Formula  Space group  System  Functional  Result  experiment
Cd14Se16Sn  Cmm2  -  r2SCAN+rVV10  G-modulus 14 GPa; Young's modulus E 38 GPa  -
ordered Cs0.5Rb0.5ScO2  Pc  -  r2SCAN+rVV10  G-modulus 19 GPa; Young's modulus E 50 GPa  -
K2O4Sr3  R-3m  -  r2SCAN+rVV10  ΔH_f -2.37 eV per atom  -
Al4As4MgTe  Pca21  -  r2SCAN+rVV10  G-modulus 33 GPa; Young's modulus E 86 GPa  -
fluorite-type CoSi2  Fm-3m  -  OFR2  ΔH_f -0.47 eV per atom  formation enthalpy = -102.9 kJ/mol, or -0.3555 eV/atom
GaIr2Pt4Th2  P-1  -  r²SCAN  crystallographic density D_x 16.79 g cm⁻³; decomposition energy ΔE_d (compound minus competing phases) 42 meV per atom; E_coh 6.70 eV per atom; DOS at the Fermi level 0.44 per eV per atom  -
Al2Be2GeNiO8  P21/m  -  r2SCAN+U  crystallographic density D_x 4.59 g cm⁻³; decomposition energy ΔE_d (compound minus competing phases) 24 meV per atom  -
AsCsSnTe  Pmn21  -  HSE  theoretical smallest valence-to-conduction band separation at the same k-point 0.88 eV  -
Ge5Hf6  Ibam  -  r²SCAN  crystallographic density D_x 11.67 g cm⁻³; decomposition energy ΔE_d (compound minus competing phases) 47 meV per atom; E_coh 5.94 eV per atom; DOS at the Fermi level 0.59 per eV per atom  -
Al4P6S18  C2  -  r2SCAN+rVV10  atomic volume 20.4 Å³ per atom  -
InSnNb2S4  P-3m1  no spin  r2SCAN+rVV10  atomic volume 20.8 Å³ per atom  -
Ge2Ni2Pd  I4/mmm  -  r²SCAN  ΔH_f -0.25 eV per atom  -